Calculated properties

At the r²SCAN ΔSCF on r²SCAN+rVV10 geometries level, a surface Mo atom (bonded to 10 Mo, and to N of the adsorbate; 0.1 Å above the adsorbate-free surface's top heavy atom; one of 4 alike) beside reacted Mo(NtBu)2(NMe2)2 (split into C10H24MoN3 (on Mo) and C2H6N (on Mo)) on clean Mo(110) (adsorbed at a surface density of 0.65 × 10¹⁴ per cm²) (remark: its lab check passed, but had no case like this; other products may be lower) shows a Mo 3d5/2 core-level binding energy (CLBE, Fermi-level reference, aligned to one measured peak) of 227.81 eV, a binding energy offset of the molybdenum 3d5/2 photoemission peak from the substrate's own peak of -0.08 eV, a Mo 3d5/2 core-level shift excluding final-state screening, relative to the same line of the substrate of 0.03 eV and a final-state component of the Mo 3d5/2 CLS (referenced to the substrate line) of -0.11 eV.